At the PBEsol on HSE06 geometries level, the point defect Cu_{Si} in elemental silicon (charge 0, spin 1/2, about Cs symmetry, nucleus: Si with 4 Si at 2.34 to 2.36 Å, 2.34 Å from the atom with the most spin, mean of 2 alike) (remark: not the lowest state that a search found; not HSE06's ground state; a mean over unlike nuclei or directions; may be spin-contaminated; sensitive to the k-mesh) shows a net spin within the atom's Voronoi cell of 0.032 electrons.
According to DD-PBE0 on HSE06 geometries, the v_{C}–P_{Si} center in 4H-carborundum (4H polytype, charge +2, spin 1/2, on the quasi-cubic site of C and the quasi-cubic site of Si, about C3v symmetry, nucleus: Si with 4 C at 1.87 to 1.88 Å, 5.16 Å from the atom with the most spin) has a net spin within the atom's Voronoi cell of 0.005 electrons.